Calculated properties

[HISS] CsRbTlSb in Imm2, (100) surface, 9.2 Å film (remark: doubtful: it includes the strain energy of another functional's geometry): surface energy per unit area = 0.19 J/m2